DFT results

TaWMo2 (110) in Fm-3m, #225, 9.1 Å film; PW91; WF: 4.78 eV
Ta2TiC3 (100) in C2/m, #12, 19.8 Å film; DFT-PBEsol; WF: 3.73 eV
ZrTiSi2 (010) in Pmc2_1, #26, 5.1 Å film; DFT-PBEsol; WF: 3.98 eV
C54 titanium disilicide (001) in Fddd, #70, 4.2 Å film; PW91; WF: 4.00 eV [observed: TiSi2 (Fddd): work function 3.95 eV]
NbS2 (niobium disulphide), 2D slab; optB88-vdW; WF: 6.37 eV
VW2 (001) in Fmmm, #69, 19.5 Å film; DFT-PBEsol; WF: 4.88 eV
MoNi4 in I4/m, (110) surface, 8.1 Å film; vdW-DF2; WF: 4.45 eV
TaWMo (110) in I4mm, #107, 6.7 Å film; DFT-PBEsol; WF: 4.78 eV
Te11Se (001) in C2, #5, 17.7 Å film; DFT-r2SCAN; WF: 4.84 eV
GaBi (gallium bismuthide), (110) thin film, about 11 Å thick; DFT-PBEsol; WF: 4.04 eV
PdSi (palladium monosilicide) in Pmmn, #59, (001) surface, 15.0 Å film; r2SCAN+rVV10; WF: 4.19 eV
LiGeSi (11-20) in R3m, #160, 11.6 Å film; DFT-PBE; WF: 4.23 eV
L12 NbCo3 (111), 6.2 Å film; DFT-PBEsol; WF: 5.01 eV
HfMoCN in P3m1, (11-20) surface, 7.4 Å film; DFT (LDA); WF: 3.90 eV
orthorhombic nickel germanide (100) in Pnma, #62, 10.8 Å film; DFT-PBE; WF: 4.63 eV
HfTiN2 (110) in P4/mmm, #123, 6.5 Å film; DFT-r2SCAN; WF: 2.21 eV
MgZnO2 (100) in Cmmm, #65, 15.5 Å film; DFT-PBEsol; WF: 5.96 eV
RbC8 (rubidium graphite) in P6/mmm, #191, (10-10) surface, 17.1 Å film; DFT-PBE; WF: 2.54 eV
Y2C2IBr, sheet; revPBE; WF: 4.37 eV
ScGaS3 in P3m1, #156, 2D slab, 3 layers; DFT (LDA) (remark: doubtful); WF: 7.27 eV
LuN (lutetium mononitride), (001) thin film, about 10 Å thick, with La for the outermost Lu; DFT-r2SCAN; WF: 1.65 eV
MoAlB MAB phase in Cmcm, (001) surface, 7.7 Å film; vdW-DF; WF: 4.16 eV
WRuO4 (100) in Cmmm, #65, 3.4 Å film; PW91; WF: 6.02 eV
W2MoSi6 (001) in C222, #21, 6.6 Å film; DFT-r2SCAN; WF: 4.30 eV
Pt3Se4Te2 (010) in C2/m, #12, 3.9 Å film; r2SCAN+rVV10; WF: 5.36 eV
ZrTaC2 (110) in P4/mmm, #123, 6.8 Å film; DFT-PBE; WF: 3.46 eV
rocksalt lutetium monosulfide (001) in Fm-3m, #225, 8.0 Å film; DFT-PBEsol; WF: 2.54 eV
ZrN (zirconium mononitride) in P6_3/mmc, #194, (10-10) surface, 8.2 Å film; optB86b-vdW; WF: 3.66 eV [observed: ZrN (Fm-3m): work function 3.9 eV]
B20 chromium monosilicide (001), 4.5 Å film; DFT (LDA); WF: 4.78 eV [observed: CrSi (P213): work function 3.47 eV (298 K)]
YCl (yttrium monochloride) in R-3m, #166, 2D slab, 1 layer; r2SCAN+rVV10; WF: 4.68 eV
PdNiSi2 in Pmc21, (010) surface, 17.8 Å film; DFT (LDA); WF: 4.62 eV
InBi, (100) film, about 12 Å thick, with Sb for the outermost Bi; DFT-PBE; WF: 4.24 eV